the reaction NHCH2CH2N* → NCH2CH2N* + H* on Al/Ni-terminated NiAl(110)
functional: rev-vdW-DF2
N-H distance in the transition state (breaking bond): 1.42 Å
magnitude of the transition state's imaginary frequency (rigid slab): 1250 cm-1
net Bader charge on the adsorbate in the transition state: -2.42 e
zero-point correction to the forward barrier: -0.21 eV

gas-phase reaction TaF5(NCMe) → TaF5 + MeCN, NCMe: acetonitrile
functional: PBE0-D3(BJ)
remark: not checked against measurements
bond dissociation enthalpy at 298 K: 86.5 kJ/mol
reaction entropy at 298 K and 1 bar: 145 J/(mol K)

the gas-phase dissociation Si(OMe)2(OiPr) → Si(OMe)2 + OiPr
functional: B2GP-PLYP-D3(BJ)//ωB97X-D3(BJ)
remark: not checked against measurements
bond dissociation energy at 0 K: 2.95 eV

layered hexagonal (held flat) AlN with Mg on 16.7% of the cation sites and Ta on 8.33% of the cation sites, clamped to the wurtzite phase's (0001) plane at -2% biaxial strain, one quasi-random Al36Mg8Ta4N48 cell
functional: r2SCAN
remark: not checked against measurements
energy relative to the wurtzite film: 480.4 meV per formula unit

(2×1)-reconstructed Si(100) carrying one H on every dimer atom, etch step (*O)2(*SiH)SiH + HCl(g) → (*O)2SiHCl + *SiH2 (HCl breaking the Si-Si dimer bond; O inserted in two of its back bonds), A = 1.18 nm² per surface cell
functional: ωB97M-V//r2SCAN+rVV10 with a CCSD(T) cluster correction
remark: not checked against measurements
adsorption energy before reaction (negative if bound): -0.12 eV
reaction energy (from the separated reactants to the product): -1.54 eV

amorphous oxide of Ga and Zn in the atomic ratio 2:1, Zn atom (neighbours O at 1.82 and 1.92 Å; H at 1.58 Å; nearest metal Zn at 2.78 Å; 1.58 Å from the defect) at interstitial H (charge -1; as H on metal; nearest metals Zn at 1.6 Å, Zn at 1.7 Å, Zn at 2.4 Å, Zn at 2.8 Å and Ga at 3.5 Å)
functional: LAK ΔSCF on r2SCAN geometries
remark: not checked against measurements; a learned potential made the glass; usually not the lowest form at this charge; includes a lasting rearrangement of the glass; without the cell's charged background, about 0.2 eV higher per unit of positive charge
core-level Zn 2p binding-energy shift (relative to its element's mean in the defect-free film): 0.17 eV

decomposition step of surface-bound cyclic CCH2CH2CHCHCHCH2CH to cyclic CCCH2CH2CHCHCHCH2 plus adsorbed H on Al/Ir-terminated IrAl(110)
functional: RPBE//rev-vdW-DF2
activation barrier from the adsorbed reactant: 0.04 eV

m-HfO2, Al–N complex (Al_{Hf}–N_{O}), charge +3, spin 1/2, on the O site with 3 Hf at a mean 2.08 Å, about C1 symmetry, nucleus: Hf with 7 O at 2.05 to 2.29 Å, 3.21 Å from the atom with the most spin
functional: PBEsol on HSE06 geometries
remark: the isotropic part lacks core polarization
isotropic ¹⁷⁷Hf hyperfine coupling a: 32.2 MHz
axial ¹⁷⁷Hf hyperfine coupling b (A∥ = a + 2b): 3.48 MHz

amorphous multicomponent oxide with In, Ga and Zn cations in a mole ratio of 2:1:2, O atom (bonded to 2 Ga and 1 Zn; 3.11 Å from the defect) at an O vacancy (charge 0; the missing O was bonded to 1 In, 1 Ga and 1 Zn; nearest metals Zn at 1.7 Å, In at 1.8 Å, Ga at 2.4 Å, Zn at 2.9 Å and In at 3.2 Å)
functional: HSE06 on r2SCAN geometries
remark: such values missed their lab check; a learned potential made the glass
quadrupole coupling C_Q of ¹⁷O: -5.24 MHz

Al3Zr (Pm-3m), Al vacancy (V_{Al})
functional: r2SCAN + defect scattering theory
remark: not checked against measurements
residual resistivity in the dilute limit: 5.21 μΩ cm per at.%

aqueous-phase [RuO(HO2)2(O2)(H2O)], trigonal bipyramidal, triplet, ligand bound by 3 O, protonated at O ×2; ligand, in any protonation state: peroxide
functional: B3LYP-D4/C-PCM with 12 explicit outer waters
remark: a ligand is largely a radical, so the oxidation state is only formal; a structure keeps a stray imaginary mode
mean bond length from Ru to the ligand's O: 1.927 Å
mean bond length from Ru to oxo: 1.694 Å
mean bond length from Ru to water: 2.127 Å
number of hydrogen bonds donated to the outer waters: 3
number of hydrogen bonds accepted from the outer waters: 2

gas-phase ligand exchange Co(acac)2 + BH3 → CoH(acac) + BH2OC(CH3)(CHC(CH3)(O)), acac: acetylacetonate
functional: transition-state theory with Eckart tunneling on r2SCAN-D4//ωB97X-D3(BJ)
remark: not checked against measurements
log10 of the rate constant in cm³ molecule⁻¹ s⁻¹ (100 °C, high-pressure limit): -14.7
log10 of the rate constant in cm³ molecule⁻¹ s⁻¹ (200 °C, high-pressure limit): -14.4
log10 of the rate constant in cm³ molecule⁻¹ s⁻¹ (300 °C, high-pressure limit): -14.2
log10 of the rate constant in cm³ molecule⁻¹ s⁻¹ (400 °C, high-pressure limit): -14.1

the gas-phase dissociative ionization e⁻ + WF5Cl → WF5⁺ + Cl + 2 e⁻
functional: B2GP-PLYP-D3(BJ)//ωB97X-D3(BJ)
remark: not checked against measurements
thermochemical threshold energy at 0 K: 12.32 eV

otherwise bare Si0.5Ge0.5(001)-2×1 surface, biaxially strained by −2.0% to match the in-plane lattice of Si, reaction SiCl2* → SiCl* + Cl* (decomposition of an adsorbed fragment; the group's Cl moves to a surface Ge atom that is bonded to its site) bridging neighbouring atoms of two dimers in one row (Si and Si), lateral cell area of 2.36 nm²
functional: r2SCAN+rVV10
remark: one random arrangement of the alloy; the reference surface relaxed to a lower form
Cl-Ge distance at the transition state (a bond that the reaction forms): 2.31 Å
Si-Cl distance at the transition state (a bond that the reaction breaks): 2.88 Å
lower bound on the transition state's imaginary frequency: 113 cm-1

rock salt AlN with Lu on 33.3% of the cation sites, stress-free, one quasi-random Al32Lu16N48 cell
functional: r2SCAN+rVV10
remark: not checked against measurements
lattice constant a: 4.333 Å

amorphous InGaZnO4 generated with a cooling rate of 270 K/ps, Zn atom (neighbours O at 1.87, 1.87, 2.07 and 2.08 Å; H at 1.85 Å; nearest metal Zn at 2.81 Å; 1.85 Å from the defect) at interstitial H (charge 0; as H on metal; nearest metals Zn at 1.7 Å, Zn at 1.9 Å, In at 2.7 Å, Ga at 2.9 Å and Ga at 3.1 Å)
functional: LAK on r2SCAN geometries
remark: a learned potential made the glass; the structure isn't a minimum in HSE06; the isotropic part lacks core polarization; this form is never the stable one in HSE06
isotropic ⁶⁷Zn hyperfine coupling: -47.3 MHz
principal ⁶⁷Zn hyperfine value (smallest in size): -31.9 MHz
principal ⁶⁷Zn hyperfine value (middle in size): -40.4 MHz
principal ⁶⁷Zn hyperfine value (largest in size): -69.5 MHz